Computed values

## ordered In0.5Ga0.5S, atomically thin sheet
HSE06@PBE results
calculated band gap: 2.8 eV

## ordered In0.5Ga0.5Se, atomically thin sheet, bilayer, one layer rotated by 180°, Se directly above Se
HSEsol results
calculated band gap: 2.0 eV

## tetragonal In2HgCdSc2C4 (P-4m2), (1,1) superlattice
r2SCAN results
calculated band gap: 0.4 eV

## BaSrZrTiO6 (Pm), 1 + 1 superlattice
PBEsol results
calculated band gap: 2.5 eV

## B-α cesium tin triiodide
LAK results
calculated band gap: 0.7 eV

## rock-salt magnesium selenide
PBE+D2 results
calculated band gap: 1.8 eV
expt.: MgSe (zinc blende, F-43m): band gap = 4.05 eV (300 K)

## NbSe2 (niobium(IV) selenide), atomically thin sheet, 2L, θ = 180°, Se atop Nb
SCAN results
calculated band gap: 0.0 eV

## orthorhombic InY2N3 (Immm)
PBE0@PBE results
calculated band gap: 3.1 eV